First-principles data

Y2TaNbO8 [P2]
functional: SevenNet-0 (machine-learned potential)
arithmetic mean of the Voigt and Reuss shear moduli: 59.07 GPa
polycrystalline Young's modulus (Hill): 153.5 GPa